interstitial H at the (211) twin boundary in θ-CuAl2, segregant areal density 1.36 nm^-2 / RPBE (remark: not checked against measurements; may include another fault beside the boundary) / segregation energy from the same sort of site in bulk CuAl2 (negative if bound) (most stable site): -0.05 eV